amorphous In-Zn-O with In:Zn = 5:1, In atom (bonded to 5 O; 3.54 Å from the defect) at an O vacancy (charge 0; the missing O was bonded to 2 In and 1 Zn; nearest metals In at 1.2 Å, In at 2.1 Å, Zn at 2.2 Å, Zn at 3.1 Å and In at 3.4 Å)
functional: r2SCAN
remark: not checked against measurements; a learned potential made the glass; with the core hole its sign may differ
In 1s XPS binding energy shift (initial-state approximation) referenced to the mean of all In sites in the defect-free film: 0.19 eV
initial-state indium 1s core-electron binding energy minus that of the same atom without the defect: 0.06 eV